Calculated properties

SrCa3Ni [P-1]; r2SCAN+rVV10; log moment slope with log volume: 4.95; hydrostatic bulk modulus: 19.5 GPa
rubidium chromium neptunium sulfide (Rb4CrNp3S8) [No. 166]; r2SCAN+rVV10; net moment: 0.94 μB per atom
rubidium magnesium plutonium selenide (Rb2MgPu2Se6) [No. 12]; r2SCAN+rVV10; nearest neighbours (Mg–Se): 2.79 Å; nearest neighbours (Pu–Se): 2.82 Å; nearest neighbours (Rb–Se): 3.42 Å
Rh2SiAs [Pmc21]; DFT-r2SCAN; mean Bader basin volume (Rh): 16.1 Å³; mean Bader basin volume (Si): 11.7 Å³; mean Bader basin volume (As): 15.0 Å³
ordered Hf0.5Ti0.5Ni2Al [No. 123]; DFT-r2SCAN; interband ε2 (0.5 eV): 45; interband ε2 (0.75 eV): 49; interband ε2 (1 eV): 26; interband ε2 (1.25 eV): 13; interband ε2 (1.5 eV): 9.6; interband ε2 (2 eV): 12
Ti3Ni4As4 [Pm]; DFT-r2SCAN; plasma frequency: 1.03 eV; rms Fermi velocity: 1.79 ×10⁵ m/s; resistivity times mean free path: 87.8 ×10⁻¹⁶ Ω m²; lowest plasma frequency: 0.85 eV; highest plasma frequency: 1.14 eV; resistivity times mean free path along best axis: 68.7 ×10⁻¹⁶ Ω m²
Mg-Zn-Ga compound MgZn2Ga5 [No. 71]; DFT-r2SCAN; resistivity times mean free path along worst axis: 14.4 ×10⁻¹⁶ Ω m²
CaYCuSe3 [Cmcm]; DFT-r2SCAN; field gradient Vzz (Ca): -1.46 ×10²¹ V/m²; field gradient's asymmetry (Ca): 0.61; quadrupole coupling size (Ca): 1.44 MHz; highest NQR line (Ca): 0.296 MHz; field gradient Vzz (Y): 1.83 ×10²¹ V/m²; field gradient's asymmetry (Y): 0.18